When HfCuAl [P-62m, no. 189] is calculated with r2SCAN, the electrons per atom (filled shells, Hf 5d) is 3.1, the band centre from the Fermi level (filled shells, Hf 5d) is -2.39 eV, the electrons per atom (filled shells, Cu 3d) is 9.6, the band centre from the Fermi level (filled shells, Cu 3d) is -4.05 eV, the electrons per atom (filled shells, Al 3p) is 2.6 and the band centre from the Fermi level (filled shells, Al 3p) is -3.39 eV. When RbMnAuTe2 [Cmme, no. 67] is calculated with HSE06, the calculated least direct gap is 2.50 eV and the calculated band gap with spin-orbit coupling is 2.29 eV. When Sc3Pt4Al4 [Immm, no. 71] is calculated with r2SCAN, the states at Fermi level with spin-orbit coupling is 0.61 per eV per atom and the cohesive energy with spin-orbit coupling is 5.39 eV/atom. We ran r2SCAN+U on LiMn2O2(PO4)2 [P1] and found that its mean electron effective mass is 4.60 electron masses. We ran r2SCAN on Sc3Co2Cu [P4/mmm, no. 123] and found that its mean Bader basin volume (Sc) is 11.1 Å³, its mean Bader basin volume (Co) is 21.0 Å³ and its mean Bader basin volume (Cu) is 21.4 Å³. We ran r2SCAN on Pr5As2O10Cl [C2/m, no. 12] and found that its elastic constant (C46) is 8.0 GPa. We ran r2SCAN on NbCo2Pd [P4/mmm, no. 123] and found that its absorption of a small sphere in water (400 to 700 nm) is 6.3 μm²/μm³ and its absorption of a small sphere in water (700 to 1350 nm) is 1.6 μm²/μm³. When Cs8Au3Br4F [R-3m, no. 166] is calculated with r2SCAN+rVV10, the mean Bader basin volume (Cs) is 40.0 Å³, the mean Bader basin volume (Au) is 48.6 Å³, the mean Bader basin volume (Br) is 48.2 Å³ and the mean Bader basin volume (F) is 23.5 Å³.